L12 MnPt3 in Pm-3m, spins alternating (110) planes / DFT-PBEsol / D(E) averaged from about 0.4 eV below to about 0.4 eV above E<sub>F</sub>: 0.841 states/eV per atom / max. atomic spin moment m<sub>s</sub>: 3.545 μB / energy referenced to the solution from a ferromagnetic initial guess: 14.51 meV per Mn atom [measured: MnPt3 (Pm-3m): ordered moment = 3.6 μB (for Mn)]
Pd<sub>8</sub>In<sub>2</sub>Se in P4/mmm, +6.75% shear, axes [100] and [001] / DFT (LDA) / D(E) averaged from about 0.4 eV below to about 0.4 eV above E<sub>F</sub>: 0.363 states/eV per atom / energy difference ΔE with respect to the unstrained lattice: 17.39 meV/atom / shear stress: 5.361 GPa
W<sub>6</sub>AlSiC<sub>4</sub> in P-6m2 / DFT-PBEsol / D(E) averaged from about 0.4 eV below to about 0.4 eV above E<sub>F</sub>: 0.608 states/eV per atom
ZrW<sub>5</sub>N<sub>6</sub> in P-31m, -1% [1-100] uniaxial strain / DFT-r2SCAN / D(E) averaged from about 0.4 eV below to about 0.4 eV above E<sub>F</sub>: 0.419 states/eV per atom
Sn<sub>3</sub>Si<sub>5</sub>C<sub>4</sub>Ge<sub>4</sub> in P3m1, under an applied pressure of 10 GPa / DFT-PBEsol / D(E) averaged from about 0.4 eV below to about 0.4 eV above E<sub>F</sub>: 0.223 states/eV per atom
Ir<sub>2</sub>Al<sub>9</sub> in P2<sub>1</sub>/c / r2SCAN+rVV10 / D(E) averaged from about 0.4 eV below to about 0.4 eV above E<sub>F</sub>: 0.205 states/eV per atom
Pb<sub>3</sub>Hg<sub>3</sub>S<sub>2</sub>Se<sub>4</sub> in P4mm, at the lattice parameters of Pb<sub>3</sub>Cd<sub>3</sub>S<sub>2</sub>Se<sub>4</sub> / DFT-r2SCAN (remark: doubtful) / D(E) averaged from about 0.4 eV below to about 0.4 eV above E<sub>F</sub>: 0.185 states/eV per atom
Hf3Al3C5 in P63/mmc, +1% biaxial strain in the (0001) plane / DFT-r2SCAN / D(E) averaged from about 0.4 eV below to about 0.4 eV above E<sub>F</sub>: 0.077 states/eV per atom